1. rock-salt RbBr, (110) surface, slab thickness = 19.4 Å: PBE0@PBE E_vac − E_CBM 1.07 eV